Relaxed structures from a DFT study of cleavage through a sheet of interstitial H in the (100) plane of TiN (Fm-3m); 2.79 H per nm² or 1 per 4 primitive cells of the plane, neutral cell, cut between atomic planes 2.12 Å apart, with Ti and N outermost on both sides

They can include metastable forms, forms that only their symmetry keeps from distorting, and reference structures, such as a clean host or a free molecule. Many lattices were held, and may come from another functional. Learned potentials proposed many of the starting structures, and made any amorphous part.

A slab (1 H, 24 N and 24 Ti atoms), relaxed in r2SCAN with the first 16 atoms held:
49
Lattice="5.9841 0 0 0 5.9841 0 0 0 23.1" pbc="T T F"
Ti 0.001 0 10.481
Ti 2.993 0 10.481
N 1.497 1.496 10.481
N 4.489 1.496 10.481
Ti 0.001 2.992 10.481
Ti 2.993 2.992 10.481
N 1.497 4.488 10.481
N 4.489 4.488 10.481
N 0.001 0 12.597
N 2.993 0 12.597
Ti 1.497 1.496 12.597
Ti 4.489 1.496 12.597
N 0.001 2.992 12.597
N 2.993 2.992 12.597
Ti 1.497 4.488 12.597
Ti 4.489 4.488 12.597
N 1.495 1.497 6.206
N 4.49 1.497 6.206
N 1.495 4.487 6.206
N 4.49 4.487 6.206
Ti 0.001 0 6.376
Ti 2.993 0 6.38
Ti 0.001 2.992 6.38
Ti 2.993 2.992 6.376
N 0.001 0 8.361
N 2.993 0 8.363
Ti 1.501 1.492 8.388
Ti 4.485 1.492 8.388
N 0.001 2.992 8.36
N 2.993 2.992 8.361
Ti 1.501 4.492 8.388
Ti 4.485 4.492 8.388
Ti 0.001 2.992 14.62
Ti 0.001 0 14.687
Ti 2.993 0 14.68
N 1.494 1.499 14.718
N 4.492 1.499 14.718
Ti 2.993 2.992 14.687
N 1.494 4.485 14.718
N 4.492 4.485 14.718
Ti 1.539 1.453 16.693
Ti 4.446 1.453 16.693
Ti 1.539 4.53 16.693
Ti 4.446 4.53 16.693
N 0.001 0 16.885
N 2.993 0 16.892
N 2.993 2.992 16.885
N 0.001 2.992 17.169
H 0.001 2.992 18.197

A slab (1 H, 24 N and 24 Ti atoms), relaxed in r2SCAN with the first 16 atoms held:
49
Lattice="5.9841 0 0 0 5.9841 0 0 0 23.1" pbc="T T F"
Ti 0 -0.001 10.481
Ti 2.992 -0.001 10.481
N 1.496 1.496 10.481
N 4.489 1.496 10.481
Ti 0 2.992 10.481
Ti 2.992 2.992 10.481
N 1.496 4.488 10.481
N 4.489 4.488 10.481
N 0 -0.001 12.597
N 2.992 -0.001 12.597
Ti 1.496 1.496 12.597
Ti 4.489 1.496 12.597
N 0 2.992 12.597
N 2.992 2.992 12.597
Ti 1.496 4.488 12.597
Ti 4.489 4.488 12.597
N 1.496 1.496 6.212
N 4.489 1.496 6.205
N 1.496 4.488 6.205
N 4.489 4.488 6.212
Ti 0 2.992 6.373
Ti 2.993 2.992 6.373
Ti 0 5.983 6.373
Ti 2.993 5.983 6.373
N 0.001 0 8.357
N 2.992 0 8.357
Ti 1.496 1.496 8.389
Ti 4.489 1.496 8.38
N 0.001 2.991 8.357
N 2.992 2.991 8.357
Ti 1.496 4.488 8.38
Ti 4.489 4.488 8.388
Ti 0.034 0.033 14.695
Ti 2.959 0.033 14.695
N 1.496 1.496 14.722
N 4.489 1.496 14.727
Ti 0.034 2.958 14.695
Ti 2.959 2.958 14.695
N 1.496 4.488 14.727
N 4.489 4.488 14.729
Ti 4.489 1.496 16.713
Ti 1.496 4.488 16.713
Ti 4.489 4.488 16.686
N 3.004 3.003 16.839
N 5.973 3.003 16.839
N 3.004 5.972 16.839
N 5.973 5.972 16.839
Ti 1.496 1.496 16.941
H 1.496 1.496 18.689

A periodic cell of the crystal with a sheet of the guest (1 H, 24 N and 24 Ti atoms), relaxed in r2SCAN:
49
Lattice="5.9841 0 0 0 5.9841 0 0 0 12.7636" pbc="T T T"
N 4.491 1.505 1.042
Ti 0.031 2.995 1.025
Ti 2.96 2.995 1.02
N 4.491 4.485 1.042
Ti 0.013 0.003 1.065
Ti 2.989 0.003 1.065
N 1.499 1.414 1.123
N 1.499 4.577 1.123
N 3.003 0.003 3.188
N 5.978 0.003 3.187
Ti 1.499 1.501 3.192
Ti 4.49 1.509 3.183
N 0.003 2.995 3.171
N 2.995 2.995 3.171
Ti 1.499 4.49 3.192
Ti 4.49 4.482 3.183
Ti 0.004 0.003 5.304
Ti 2.995 0.003 5.302
N 1.498 1.5 5.304
N 4.49 1.499 5.302
Ti 0.004 2.995 5.309
Ti 2.99 2.995 5.313
N 1.498 4.491 5.304
N 4.49 4.492 5.302
N 0.002 0.003 7.429
N 2.996 0.003 7.428
Ti 1.499 1.502 7.417
Ti 4.491 1.499 7.424
N 0.003 2.995 7.424
N 2.995 2.995 7.425
Ti 1.499 4.489 7.417
Ti 4.491 4.492 7.424
N 4.492 1.49 9.542
Ti 0.005 2.995 9.539
Ti 2.996 2.995 9.537
N 4.492 4.5 9.542
Ti 0.012 0.003 9.55
Ti 2.986 0.003 9.551
N 1.5 1.499 9.558
N 1.5 4.492 9.558
N 3.083 2.995 11.605
N 5.905 2.995 11.61
N 0.01 0.003 11.69
N 2.99 0.003 11.691
Ti 1.5 1.531 11.708
Ti 4.492 1.507 11.668
Ti 1.5 4.46 11.708
Ti 4.492 4.484 11.668
H 1.504 2.995 12.745
